Calculated properties

| Formula | Symmetry | System | Functional | Remark | Result |
|---|---|---|---|---|---|
| C1 Mo1 | P-6m2, no. 187 | brittle cleavage parallel to the (11-20) crystallographic plane, WC-type crystal, split between atomic layers separated by 1.46 Å, exposing molybdenum and carbon on each side | DFT (r2SCAN) | not checked against measurements | relaxed W_sep (1×1 cell, total for the two surfaces) 7.12 J/m²; rigid W_sep (both faces together, unrelaxed) 8.13 J/m²; maximum traction under rigid separation 61.0 GPa; opening δ at σ_max 0.54 Å; unrelaxed work of separation per bond broken 1.80 eV |
| Cu | Fm-3m, no. 225 | (111) cleavage with H occupying interstitial sites on the fracture plane, H areal density 2.01 nm⁻², i.e. 1 per 9 in-plane primitive cells, uncharged cell, interlayer spacing 2.06 Å at the cut | PBEsol on rescaled r2SCAN geometries | not checked against measurements | energy per unit cross-sectional area to cleave into two relaxed surfaces 3.07 J/m² |